AuBa₂Bi [Fm3̄m] by PET-OMat-S (machine-learned potential) (remark: without LO-TO splitting) → ω_max(Γ) 81 cm^-1
Ag₂O₄SiZn [Pc], uniaxial strain ε = +1% along [001] by DFT-r2SCAN (remark: without LO-TO splitting) → ω_max(Γ) 929 cm^-1
wurtzite MgSe [P6₃mc], (0001) in-plane biaxial strain of +2%, no out-of-plane cell relaxation by r2SCAN+D3(BJ)-ATM (remark: without LO-TO splitting) → ω_max(Γ) 284 cm^-1
Mg5S4Te [I-4m2], -2% biaxial strain in the (001) plane by DFT-r2SCAN (remark: without LO-TO splitting) → ω_max(Γ) 405 cm^-1
S₂Sb [C2/m] by r2SCAN+D3(BJ) (remark: without LO-TO splitting) → ω_max(Γ) 483 cm^-1
C₅HfSi₂W₂ [R3m] by PET-OMat-S (machine-learned potential) (remark: without LO-TO splitting) → ω_max(Γ) 809 cm^-1
AuInY₂ [P4/mmm] by PET-OMAD-S (machine-learned potential) (remark: without LO-TO splitting) → ω_max(Γ) 153 cm^-1
As₂La₃N [Immm] by DFT-PBEsol (remark: without LO-TO splitting) → ω_max(Γ) 274 cm^-1